Q: What does r²SCAN give for a Zn atom (bonded to 5 O; 3.22 Å from the defect) at an O vacancy (charge +2; the missing O was bonded to 1 In, 1 Ga and 1 Zn; nearest metals Ga at 2.2 Å, In at 2.3 Å, Zn at 2.3 Å, Zn at 2.7 Å and Zn at 3.2 Å) in a-InGaZnO4 cooled at a rate of 3 × 10¹² K/s (remark: such values missed their lab check; a learned potential made the glass)?
A: The QCC C_Q for Zn-67 is -11.1 MHz and the EFG tensor asymmetry is 0.28.